Simulation summary

MgPtAu (Cm) was studied in r²SCAN, where its unscreened plasma energy of the conduction electrons equals 6.27 eV, its smallest principal value of unscreened ħω_p equals 5.12 eV, its plasmonic FOM (−Re ε/Im ε) at 633 nm equals 0.36, its solar absorptance of an opaque sample equals 36 %, its daylight transmittance of a 10 nm film equals 28 % and its bandwidth of hyperbolic dispersion equals 0.00 eV.